Simulation summary

Crystal	Symmetry	Case	Method	Remark	Result
Ca-Rh-Ag compound Ca4RhAg3	R-3m	-	DFT-LDA	doubtful: it includes the strain energy of another functional's geometry	ΔH_f -0.32 eV per atom
CdZn2STe2	C222	neutral Te vacancy, 24-atom cell, from the pure elements	DFT (PBEsol)	-	E_f 1.79 eV